Simulation summary

With PBEsol on r2SCAN+rVV10 geometries, we obtain for a free-standing (112) film of 8 cation layers cut from tetragonal (P42/nmc) Hf0.5Zr0.5O2 (indexed on a 3.6 × 3.6 × 5.2 Å cell, Hf and Zr in alternate planes, 2×1 cell, bare) (remark: not checked against measurements; it may have no barrier to the lower form; only metastable) a surface energy (mean of both faces) of 1.62 J/m2, an energy relative to the bulk monoclinic (P21/c) phase of 571.0 meV per cation and a magnitude of the difference between its faces' vacuum levels of 0.00 eV.